formula & space group & theory & remark & formation energy [eV per atom] \\
\hline
wurtz-stannite Ag₂HgGeS₄ & Pmn2₁ & HSE06 & - & -0.31 \\
Be2Ge2PSb3 & C2 & GGA-PBEsol & - & 0.01 \\
Bi3 Sb1 Sc5 Te1 & Cm & GGA-PBEsol & - & -0.90 \\
Ca1 O3 Sr2 & Fddd & HSE06 & doubtful: it includes the strain energy of another functional's geometry & -2.85 \\
Bi1 Sb1 Se1 Te2 & Cm & HSE06+D3(BJ) & doubtful: it includes the strain energy of another functional's geometry & -0.24 \\
Cd1 Mg2 Se3 & Cc & HSE06 & - & -1.20 \\
Ga11 Ti5 & P4mm & MACE-MPA-0 (machine-learned potential) & - & -0.39 \\
Hg1 S2 Sn1 & P1̄ & GGA-PBEsol & - & -0.28 \\